Compound; Symmetry; System; Theory; Result
trigonal TaWC; P3m1; -; r2SCAN meta-GGA; "density of states within about 0.2 eV of the Fermi level 0.318 states/eV per atom; mean Fermi velocity 6.974 10⁵ m/s"
TaW2; Fmmm; (001) surface, 6.8 Å film; WC; density of states within about 0.2 eV of the Fermi level 0.884 states/eV per atom